Computed values

Within rev-vdW-DF2, CH₃OH on Cl/Rh(111) at an Cl precoverage of 7.0 atoms/nm² (surface cell area 1.01 nm²) is found to have a shortest O–Rh bond length between adsorbate and surface of 2.18 Å, a maximum C-H bond length within the adsorbate of 1.10 Å, a length of the C–O bond in the adsorbed state of 1.45 Å and a length of the O–H bond in the adsorbed state of 1.00 Å.